Simulation summary

Crystal, Symmetry, Case, Theory, Remark, Result
conversion of adsorbed CCCHCHCC and adsorbed oxygen into adsorbed CCCHCCC and adsorbed OH on Mo(321), -, -, rev-vdW-DF2, this method missed its lab check; a much lower path may exist, transition-state energy relative to the separately adsorbed reactants 2.01 eV
zinc blende boron phosphide, "F-43m, No. 216", "Hf_B center, each chemical potential set to the energy per atom of the pure element", rev-vdW-DF2 with HSE06 band edges, not converged with the cell's size; not checked against measurements, defect formation energy at mid-gap 4.78 eV; ground-state defect charge for EF − EV = Eg/2 1 e
a-In–Ga–Zn–O with cation ratio In:Ga:Zn = 2:1:3, -, "Zn atom (bonded to 5 O at 1.94 to 2.24 Å), quenched sample no. 2, free of defects", HSE06 on r2SCAN geometries, "such values missed their lab check; a learned potential made the glass; the sign means little, as η is near 1", ⁶⁷Zn quadrupolar coupling constant C_Q 15.1 MHz
zinc-blende InP, F-43m, "Te on P's site, charge +1, no free-carrier scattering, 1e20 defects/cm³", HSE06 (partly with r2SCAN force constants) + T-matrix and Boltzmann transport, the same calculation in r2SCAN missed its lab check on dopants that give free carriers; the defect's scattering is probably a little low, κ_lat at 300 K with boundary scattering (L = 20 nm) 4.01 W/m-K; κ_lat at 300 K with boundary scattering (L = 100 nm) 8.99 W/m-K; κ_lat at 300 K with boundary scattering (L = 1000 nm) 17.2 W/m-K
orthorhombic NbPd2, "Immm, No. 71", "single-crystalline, specularity parameter p = 0, average over crystal orientations", RPBE + a Boltzmann size-effect model, not checked against measurements; its bulk resistivity comes from a calculation that missed its lab check, electrical resistivity as a 5 nm thin film at 295 K 26.0 μΩ-cm; electrical resistivity as a 10 nm thin film at 295 K 20.6 μΩ-cm; electrical resistivity as a 20 nm thin film at 295 K 17.8 μΩ-cm; electrical resistivity as a 50 nm thin film at 295 K 16.2 μΩ-cm
a shorted capacitor of wurtzite Al0.75Sc0.25N (0001) between Hf(0001) electrodes, -, "8 cation planes thick, ordered alloy with zigzag chains of the rarer cation, hcp Hf strained to fit the film, single domain", HSE06 band edges on the r2SCAN+rVV10 line-up, this method missed its lab check; an interface reacted, electron barrier height for polarization directed away from the interface 1.37 eV; EC − EF at the interface that the polarisation points towards 2.17 eV; EF − EV at the interface that the polarisation points away from 3.73 eV; hole injection barrier at the electrode to which the polarization points 2.92 eV
a-In–Ga–Zn–O with cation ratio In:Ga:Zn = 1:2:1, -, "O atom (neighbours Ga at 1.80 Å (which has 4 O), In at 2.05 Å (6 O), In at 2.26 Å (5 O)), quenched sample no. 4, free of defects", LAK ΔSCF on r2SCAN geometries, not checked against measurements; a learned potential made the glass, O 1s XPS binding energy shift vs. the mean over O atoms in the defect-free film -0.41 eV
gas-phase dissociative electron attachment e⁻ + SiCl2(NMe2) → SiCl2 + NMe2⁻, -, -, CCSD(T)//ωB97X-D3(BJ), not checked against measurements, thermochemical onset at 0 K 1.77 eV
gas-phase reaction AsOF⁻ → AsO⁻ + F, -, -, ωB97M-V//ωB97X-D3(BJ), not checked against measurements, reaction energy for dissociation at 0 K 4.85 eV
bare C54-TiSi2(001), -, "surface Ti atom (bonded to 8 Si, and to Cl of the adsorbate; 0.1 Å above the adsorbate-free surface's top heavy atom; one of 2 alike) beside intact adsorbed TaCl5, coverage 0.64 per nm²", r2SCAN ΔSCF on r2SCAN+rVV10 geometries, "its lab check passed, but had no case like this; the thin slab distorts; the surface is metastable, as it has a lower form; its calibration, in a metal, may not carry over; at best metastable, as a reacted form is lower", Ti 2p3/2 core-level binding energy relative to EF (calibrated against one experimental peak) 454.08 eV
"Si(100)-(2×1), with one H on each dimer atom", -, "etch step (*Si)2(*SiH)SnF + HF(g) → (*Si)(*SiH)SnF2 + *SiH (HF breaking the Sn-Si back bond; Sn in place of the reacting Si atom), 1.18 nm² cell", HSE06-D3(BJ)//r2SCAN+rVV10 with a ωB97M-V cluster correction, r2SCAN+rVV10 missed its lab check on barriers, Ea (from the adsorbed state) 1.83 eV; ETS (relative to separated reactants) 1.26 eV; Ea (reverse) 1.23 eV
reaction HI* → H* + I* on Al/Ni-terminated NiAl(110) precovered with 4.3 I per nm², -, cell cross-section 0.94 nm^2, harmonic transition-state theory on r2SCAN+rVV10//rev-vdW-DF2, the same calculation in rev-vdW-DF2 missed its lab check on clean surfaces' barriers, "log10(k1/s⁻¹), forward step, T = 200 °C 12.7; log10(k1/s⁻¹), forward step, T = 300 °C 12.6; log10(k1/s⁻¹), forward step, T = 400 °C 12.5; log10 of the reverse rate constant in s⁻¹ at 300 °C, per site at unit coverages 2.8"
In2O3 with an amorphous structure, -, "In atom (with a share of the trapped electrons; neighbours O at 2.16, 2.17, 2.26 and 2.28 Å; nearest metal In at 2.93 Å; 3.53 Å from the defect) at interstitial H (charge -1; as a hydroxyl; nearest metals In at 2.6 Å, In at 2.7 Å, In at 3.0 Å, In at 3.2 Å and In at 3.2 Å)", HSE06 on r2SCAN geometries, "such values missed their lab check, which had only other elements; a learned potential made the glass; it may ionize in a larger cell; metals trap two of the electrons, and in HSE06 such forms are almost never as stable as charge +1; includes a lasting rearrangement of the glass", ¹¹⁵In quadrupole coupling C_Q (eQV_zz/h) 218 MHz; quadrupolar asymmetry 0.56
adsorbed NH on the Al/Sc-terminated (111) surface of Al3Sc, -, cell cross-section 1.16 nm^2, RPBE//rev-vdW-DF2, not checked against measurements; the surface itself rearranges, "integral formation energy per adsorbate at 13.8 nm⁻², NH3(g)/H2(g) references -0.47 eV"
perovskite SrTiO3 with 2 substitutional Sc_Ti and 1 V_O in 8 formula units, -, "stress-free P1 structure, lowest-energy arrangement identified", DFT-PBEsol, not checked against measurements, "lowest optical phonon frequency ω(Γ) for the 39-atom cell with no LO-TO correction 35 cm^-1; max. optical phonon freq. at Γ (39-atom cell, no NAC) 844 cm^-1"
a free-standing (111) film of 3 cation layers cut from polar orthorhombic (Pca21) ZrO2, -, "polar axis c, with 4 H2O taken up on each face per 46 Å² cell", r2SCAN on r2SCAN+rVV10 geometries, the same calculation in r2SCAN+rVV10 missed its lab check; includes the effect of the field from its faces' net charge, adsorption energy per H2O relative to the bare film (negative if favorable) -1.126 eV
tetragonal (P42/nmc) Hf0.5Zr0.5O2 with Bi on 18.8% of the cation sites and compensating vacancies on 4.69% of the O sites, -, "stress-free, one quasi-random Hf13Zr13Bi6O61 cell", hybrid DFT (HSE06), "not checked against measurements; the tetragonal cell is distorted, and is tetragonal only on average", shortest axis of the pseudocubic unit cell 5.176 Å; middle pseudocubic lattice parameter 5.180 Å; pseudocubic long-axis length 5.214 Å
free pair of neutral sulfur and iridium atoms, -, "state: lowest found, energy reference: free atoms", scalar-relativistic LDA, "not checked against measurements; lacks spin-orbit coupling, which matters here", pair interaction energy at an interatomic distance of 1 Å 120.7 eV; pair interaction energy at an interatomic distance of 1.1 Å 72.37 eV; pair interaction energy at an interatomic distance of 1.2 Å 41.92 eV; pair interaction energy at an interatomic distance of 1.3 Å 22.92 eV; pair interaction energy at an interatomic distance of 1.4 Å 10.94 eV; pair interaction energy at an interatomic distance of 1.5 Å 3.412 eV
amorphous indium gallium oxide with an atomic In:Ga ratio of 1:2, -, "O atom (bonded to 1 In and 3 Ga; 3.05 Å from the defect) at an O vacancy holding two H (charge +2; as one H on metal and a hydroxyl; the missing O was bonded to 1 In and 2 Ga; nearest metals Ga at 1.8 Å, In at 2.1 Å, Ga at 2.2 Å, In at 3.3 Å and Ga at 3.6 Å)", DFT (r2SCAN), "not checked against measurements; a learned potential made the glass; the structure isn't a minimum in HSE06; without the cell's charged background, about 0.2 eV higher per unit of positive charge; with the core hole its sign may differ", "O 1s XPS binding energy shift (initial-state approximation) referenced to the mean of all O sites in the defect-free film 0.29 eV; O 1s binding energy shift in the initial-state approximation, relative to the same atom without the defect 0.27 eV"
bare (0001) β-Si3N4, -, "surface Si atom (bonded to 3 N, and to O of the adsorbate; 1.7 Å below the adsorbate-free surface's top heavy atom; one of 2 alike) beside reacted O3 (split into O (on Si) and O2 (on N and Si)), surface coverage 0.67 nm⁻²", r2SCAN on r2SCAN+rVV10 geometries, "the surface is metastable, as it has a lower form; other products may be lower", "atoms-in-molecules (AIM) charge on Si in the ground state 3.12 e; net Bader charge of the core-ionized silicon atom, core-hole charge included 3.16 e; spread of initial-state Si 2p3/2 binding-energy shifts over like sites (maximum minus minimum) 0.54 eV"
perovskite-type BaSnO3, -, "(110) film at +2% biaxial strain, space group Cmmm, pseudocubic axes a ≤ b", PBEsol on r2SCAN+rVV10 geometries, not checked against measurements, average oxygen Born charge along a -2.41 e; ⟨Z*bb⟩ of O -2.41 e; site-averaged BEC of O along c -2.42 e
polar orthorhombic Hf0.5Zr0.5O2 (space group 29) with cation-site Sc at 6.25% and compensating O vacancies on 1.56% of the O sublattice, -, "Hf15Zr15Sc2O63 SQS (one configuration), (001) film, in-plane strain -2% biaxial, single domain, long axis labelled 1, polarization axis labelled 3 with its sense taken from the fluorite parent", DFT-PBEsol, not checked against measurements, C44 82 GPa; C55 91 GPa; C66 131 GPa
wurtzite zinc oxide, -, "(N_O–Va_Zn) defect complex, charge +1, spin 1, about C1 symmetry, nucleus: O with 4 Zn at 1.94 to 1.98 Å, 3.34 Å from the atom with the most spin", hybrid DFT (HSE06), -, ¹⁷O A_iso -3.68 MHz; anisotropic part b of the ¹⁷O hyperfine interaction (A∥ = a_iso + 2b) -1.32 MHz; oxygen-17 quadrupole coupling constant (QCC) -0.53 MHz; η_EFG 0.72; Voronoi atomic spin population ρ 0.014 electrons; local s-channel spin population (PAW-sphere projection) 0.001 electrons
amorphous SiO2 with 4.1 OH/nm², -, "tricarbonyl(trimethylenemethane)ruthenium adsorbed on a full inhibitor layer of 2,2,6,6-tetramethyl-3,5-heptanedione (enol) (bound by Hthd + OH* → C11H19O2* + H2O; 1.4 per nm²), simulation cell cross-section 1.45 nm²", r2SCAN+rVV10, one patch of a glass that a learned potential made; the reference layer relaxed to a lower form; the slab has a lower form, "d(Ru_mol···H_inh), shortest 3.20 Å; Δz of the precursor's Ru from the undisturbed layer's top heavy atom, positive above it 0.3 Å; net Bader charge of the adsorbed molecule 0.00 e"
CH3CH(CH3)CH(CH3)CH3 adsorbed on Ru/Si-terminated CsCl-type RuSi(110), -, -, rev-vdW-DF2, this method missed its lab check on binding energies, harmonic Gibbs free energy of adsorption at 10 Pa and 200 °C 0.60 eV; harmonic Gibbs free energy of adsorption at 10 Pa and 300 °C 0.84 eV; harmonic Gibbs free energy of adsorption at 10 Pa and 400 °C 1.09 eV
clean Si(001)-2×1 with its top two layers of Ge, -, "reaction Si2H6(g) → SiH3* + SiH3* (dissociative adsorption; the two halves go to neighbouring atoms of two dimers in one row) at whichever two nearby dimer atoms give the lowest path (bare Ge and bare Ge), periodic surface cell, 2.36 nm²", transition-state theory on rev-vdW-DF2//r2SCAN+rVV10, r2SCAN+rVV10 missed its lab check on barriers, "log₁₀ of the first-order rate constant for reaction from the adsorbed state, in s⁻¹, at 800 °C 7.0; log₁₀ of the first-order rate constant for reaction from the adsorbed state, in s⁻¹, at 1000 °C 7.7"
gas-phase dissociative ionization e⁻ + SiH3(CH2SiMe3) → SiH2(CH2SiMe3)⁺ (rearranged) + H + 2 e⁻, -, -, r2SCAN-D4//ωB97X-D3(BJ), not checked against measurements, thermochemical onset at 0 K 9.89 eV
Ru(0001)-(2×2) with 0.25 ML of O in hcp sites, -, "C atom (bonded to 2 H, C and I) of intact adsorbed EtI, surface coverage 0.99 nm⁻²", r2SCAN ΔSCF on r2SCAN+rVV10 geometries, "its lab check passed, but had no case like this", C 1s core-level binding energy relative to EF (calibrated against one experimental peak) 284.49 eV
monoclinic HfO2, P21/c, "F on O's site next to interstitial H, charge -1, spin 1/2, on the O site with 3 Hf at a mean 2.08 Å, about C1 symmetry, nucleus: F with 1 H at 2.14 Å and 3 Hf at 2.18 to 2.27 Å, part of the defect, 2.19 Å from the atom with the most spin", PBEsol on HSE06 geometries, this charge is never the stable one; in a test radical the isotropic part was over 25% off the all-electron value, Fermi contact hyperfine constant for ¹⁹F 15.8 MHz; ¹⁹F dipolar hyperfine coupling T (A∥ = A_iso + 2T) 5.04 MHz
InGaZnO4 with an amorphous structure, -, "O atom (bonded to 1 In and 2 Ga; 2.95 Å from the defect) at an O vacancy (charge 0; the missing O was bonded to 3 In and 1 Ga; nearest metals Ga at 1.8 Å, In at 2.0 Å, In at 2.3 Å, In at 2.6 Å and Ga at 3.6 Å)", HSE06 on r2SCAN geometries, such values missed their lab check; a learned potential made the glass; it may ionize in a larger cell, oxygen-17 quadrupolar coupling C_Q 5.92 MHz
half-Heusler MgPdSb, -, "single-crystalline, specularity parameter p = 0, average over crystal orientations", r2SCAN+SOC + a Boltzmann size-effect model, not checked against measurements; its bulk resistivity comes from a calculation that missed its lab check, electrical resistivity as a 5 nm thin film at 295 K 22.3 μΩ-cm; electrical resistivity as a 10 nm thin film at 295 K 16.7 μΩ-cm; electrical resistivity as a 20 nm thin film at 295 K 13.7 μΩ-cm; electrical resistivity as a 50 nm thin film at 295 K 12.0 μΩ-cm
gaseous HfCp, -, name: (cyclopentadienyl)hafnium, CCSD(T)//ωB97X-D3(BJ), not checked against measurements; spin-contaminated; a ground state's spin is unsure, adiabatic ionisation energy 6.16 eV